amorphous In-Zn mixed oxide with a molar In-to-Zn ratio of 2:1, O atom (neighbours Zn at 1.95 Å (which has 4 O), Zn at 1.99 Å (4 O), In at 2.14 Å (5 O), In at 2.52 Å (6 O); 3.9 Å from the defect) at an O vacancy (charge +2; the missing O was bonded to 4 In; nearest metals In at 2.3 Å, In at 2.4 Å, In at 2.5 Å, In at 2.8 Å and Zn at 3.4 Å), broadening of 1 eV, energy axis shifted so the ZnO peak matches experiment by r2SCAN with half a core hole (remark: not checked against measurements; a learned potential made the glass) -> peak cross-section of the O K-edge absorption (1st of 3 peaks) 1.05 Mb, peak cross-section of the O K-edge absorption (2nd of 3 peaks) 0.97 Mb, peak cross-section of the O K-edge absorption (3rd of 3 peaks) 0.51 Mb
amorphous In-Ga mixed oxide with a molar In-to-Ga ratio of 3:1, O atom (neighbours Ga at 1.81 Å (which has 4 O), Ga at 1.87 Å (5 O), In at 2.20 Å (6 O)), pristine structure from quench run 5, 1 eV line broadening, absolute energy scale set by the measured peak of ZnO by r2SCAN with half a core hole (remark: not checked against measurements; a learned potential made the glass) -> peak cross-section of the O K-edge absorption (1st of 3 peaks) 1.10 Mb, peak cross-section of the O K-edge absorption (2nd of 3 peaks) 0.85 Mb, peak cross-section of the O K-edge absorption (3rd of 3 peaks) 0.98 Mb
amorphous In-Ga-Zn oxide (In:Ga:Zn = 1:2:1), O atom (neighbours Ga at 1.85 Å (which has 4 O), Ga at 1.90 Å (5 O), Ga at 2.05 Å (5 O)), defect-free, quenched sample 8, 1 eV broadening, energy scale calibrated to ZnO's measured peak by LAK with a full core hole on r2SCAN geometries (remark: not checked against measurements; a learned potential made the glass) -> peak cross-section of the O K-edge absorption (1st of 3 peaks) 1.08 Mb, peak cross-section of the O K-edge absorption (2nd of 3 peaks) 0.71 Mb, peak cross-section of the O K-edge absorption (3rd of 3 peaks) 0.41 Mb
a-In–Ga–Zn–O with cation ratio In:Ga:Zn = 1:1:2, O atom (neighbours Ga at 1.90 Å (which has 4 O), Zn at 1.94 Å (4 O), Ga at 2.06 Å (5 O), In at 2.41 Å (5 O)), pristine structure from quench run 8, 1 eV line broadening, absolute energy scale set by the measured peak of ZnO by r2SCAN with half a core hole (remark: not checked against measurements; a learned potential made the glass) -> peak cross-section of the O K-edge absorption (1st of 3 peaks) 1.21 Mb, peak cross-section of the O K-edge absorption (2nd of 3 peaks) 1.17 Mb, peak cross-section of the O K-edge absorption (3rd of 3 peaks) 0.42 Mb
a-In–Ga–Zn–O with cation ratio In:Ga:Zn = 2:3:1, O atom (of a hydroxyl; neighbours In at 2.18 Å (which has 6 O), In at 2.35 Å (6 O), In at 2.36 Å (6 O); H at 0.974 Å; 0.97 Å from the defect) at interstitial H (charge +1; as a hydroxyl; nearest metals In at 2.7 Å, In at 2.8 Å, In at 2.9 Å, In at 2.9 Å and In at 3.0 Å), broadening of 1 eV, energy axis shifted so the ZnO peak matches experiment by r2SCAN with half a core hole (remark: not checked against measurements; a learned potential made the glass) -> peak cross-section of the O K-edge absorption (1st of 4 peaks) 0.81 Mb, peak cross-section of the O K-edge absorption (2nd of 4 peaks) 0.99 Mb, peak cross-section of the O K-edge absorption (3rd of 4 peaks) 1.45 Mb, peak cross-section of the O K-edge absorption (4th of 4 peaks) 0.68 Mb
amorphous In-Ga-Zn oxide (In:Ga:Zn = 4:1:1), O atom (neighbours Zn at 1.98 Å (which has 4 O), In at 2.05 Å (6 O), In at 2.13 Å (5 O)), defect-free, quenched sample 5, 1 eV broadening, energy scale calibrated to ZnO's measured peak by r2SCAN with a full core hole (remark: not checked against measurements; a learned potential made the glass) -> peak cross-section of the O K-edge absorption (1st of 3 peaks) 0.87 Mb, peak cross-section of the O K-edge absorption (2nd of 3 peaks) 0.81 Mb, peak cross-section of the O K-edge absorption (3rd of 3 peaks) 0.44 Mb
amorphous In-Ga oxide (In:Ga = 2:1), O atom (neighbours Ga at 1.92 Å (which has 3 O), In at 2.19 Å (6 O), In at 2.21 Å (5 O), In at 2.42 Å (6 O); 2.7 Å from the defect) at an O vacancy (charge 0; the missing O was bonded to 2 In and 2 Ga; nearest metals Ga at 1.6 Å, Ga at 1.7 Å, In at 2.6 Å, In at 2.8 Å and Ga at 3.4 Å), 1 eV broadening, energy scale calibrated to ZnO's measured peak by r2SCAN with a full core hole (remark: not checked against measurements; a learned potential made the glass; includes a lasting rearrangement of the glass) -> peak cross-section of the O K-edge absorption (1st of 4 peaks) 1.09 Mb, peak cross-section of the O K-edge absorption (2nd of 4 peaks) 0.59 Mb, peak cross-section of the O K-edge absorption (3rd of 4 peaks) 0.54 Mb, peak cross-section of the O K-edge absorption (4th of 4 peaks) 0.38 Mb
InGaZnO4 in a low-density amorphous state at 5.53 g/cm³, O atom (neighbours Zn at 1.98 Å (which has 4 O), Zn at 2.00 Å (4 O), In at 2.16 Å (5 O), In at 2.20 Å (6 O)), pristine structure from quench run 7, 1 eV line broadening, absolute energy scale set by the measured peak of ZnO by LAK with a full core hole on r2SCAN geometries (remark: not checked against measurements; a learned potential made the glass) -> peak cross-section of the O K-edge absorption (1st of 2 peaks) 1.09 Mb, peak cross-section of the O K-edge absorption (2nd of 2 peaks) 1.08 Mb
amorphous In-Ga-Zn oxide (In:Ga:Zn = 2:1:2), O atom (neighbours Ga at 1.86 Å (which has 4 O), In at 2.09 Å (4 O), In at 2.10 Å (6 O)), defect-free, quenched sample 7, 1 eV broadening, energy scale calibrated to ZnO's measured peak by LAK with a full core hole on r2SCAN geometries (remark: not checked against measurements; a learned potential made the glass) -> peak cross-section of the O K-edge absorption (1st of 3 peaks) 1.07 Mb, peak cross-section of the O K-edge absorption (2nd of 3 peaks) 0.89 Mb, peak cross-section of the O K-edge absorption (3rd of 3 peaks) 0.54 Mb
amorphous In-Zn oxide (In:Zn = 5:1), O atom (of a hydroxyl; neighbours Zn at 1.98 Å (which has 4 O), Zn at 2.12 Å (5 O), In at 2.21 Å (6 O); H at 1.026 Å; 1.03 Å from the defect) at interstitial H (charge +1; as a hydroxyl; nearest metals Zn at 2.5 Å, Zn at 2.5 Å, In at 2.7 Å, In at 2.7 Å and In at 2.8 Å), 1 eV broadening, energy scale calibrated to ZnO's measured peak by r2SCAN with half a core hole (remark: not checked against measurements; a learned potential made the glass) -> peak cross-section of the O K-edge absorption (1st of 3 peaks) 0.85 Mb, peak cross-section of the O K-edge absorption (2nd of 3 peaks) 0.87 Mb, peak cross-section of the O K-edge absorption (3rd of 3 peaks) 1.59 Mb
amorphous In-Zn mixed oxide with a molar In-to-Zn ratio of 1:5, O atom (neighbours Zn at 1.97 Å (which has 4 O), Zn at 2.03 Å (5 O), In at 2.21 Å (6 O), In at 2.22 Å (6 O); 3.74 Å from the defect) at an O vacancy (charge +2; the missing O was bonded to 3 In; nearest metals In at 2.1 Å, In at 2.3 Å, In at 2.9 Å, Zn at 2.9 Å and Zn at 3.1 Å), broadening of 1 eV, energy axis shifted so the ZnO peak matches experiment by r2SCAN with a full core hole (remark: not checked against measurements; a learned potential made the glass; includes a lasting rearrangement of the glass) -> peak cross-section of the O K-edge absorption (1st of 3 peaks) 1.00 Mb, peak cross-section of the O K-edge absorption (2nd of 3 peaks) 1.00 Mb, peak cross-section of the O K-edge absorption (3rd of 3 peaks) 0.84 Mb
a-In–Ga–Zn–O with cation ratio In:Ga:Zn = 3:1:1, O atom (neighbours Ga at 1.84 Å (which has 4 O), Ga at 1.86 Å (4 O), In at 2.13 Å (5 O); 2.41 Å from the defect) at an O vacancy (charge +2; the missing O was bonded to 2 In and 1 Ga; nearest metals Ga at 2.1 Å, In at 2.2 Å, In at 2.3 Å, In at 3.1 Å and Zn at 3.4 Å), broadening of 1 eV, energy axis shifted so the ZnO peak matches experiment by r2SCAN with a full core hole (remark: not checked against measurements; a learned potential made the glass) -> peak cross-section of the O K-edge absorption (1st of 2 peaks) 1.10 Mb, peak cross-section of the O K-edge absorption (2nd of 2 peaks) 0.75 Mb